Computed values

Au₄Rb₄SSe₂Te (space group Imm2) (at 4 GPa) was studied in TASK, where its calculated direct band gap equals 3.221 eV.
Within r2SCAN, Rb₂SSb₂SeTe₂ (space group P1) (remark: doubtful: the cell and its end members may not have kept one structure) is found to have a mixing enthalpy with respect to P1 Rb₂Sb₂SSe₃ and P1 Rb₂Sb₂STe₃ of 13.66 meV per atom.
Within r2SCAN, Al₃Ga₂N₅ (space group I4/mmm) (at 4 GPa) is found to have a mean atomic volume of 8.6 Å3/atom.
Within PBEsol, HfScRh2Cu2Si4 (space group C222) is found to have a mean atomic volume of 14.5 Å3/atom.
Within PET-OMat-S (machine-learned potential), Au₄HfMn (space group C2/m) ([010]–[100] shear strain: +1.5%) (remark: without LO-TO splitting) is found to have a highest phonon wavenumber at q = 0 (without LO–TO splitting) of 178 cm-1.
Within r2SCAN+rVV10, PbS₄W (space group P1) is found to have a mean atomic volume of 22.2 Å3/atom.
orthorhombic LaO₃Y was studied in PBEsol, where its ε(0) equals 42.3. Measurements on LaO3Y (Pnma) find a static permittivity of 29 (film, La2O3 and Y2O3 combined 1:1).
CdMgSe₂ (space group P4̄m2) was studied in optB88-vdW, where its mixing enthalpy with respect to F4̄3m MgSe and F4̄3m CdSe equals -0.513 meV per atom.